{"formula": "Ti(NH2)I4 adsorbate on the N/Ti-terminated TiN(100) facet", "xc": "rev-vdW-DF2", "q_Bader(ads) [e]": -0.95, "ΔΦ_ads at an area of 1.07 nm² per adsorbate [eV]": 2.16, "wavenumber of the stiffest harmonic adsorbate mode [cm-1]": 3418}